First-principles data

We ran DD-PBE0 on HSE06 geometries on an Ir_i center in wurtzite GaN (charge 0, spin 1/2, about Cs symmetry, nucleus: Ga with 4 N at 1.91 to 1.96 Å, 4.28 Å from the atom with the most spin) (remark: the isotropic part lacks core polarization) and found that its isotropic hyperfine parameter a(⁶⁹Ga) is -10.8 MHz and its ⁶⁹Ga anisotropic hyperfine parameter b (A∥ = a + 2b) is -0.44 MHz.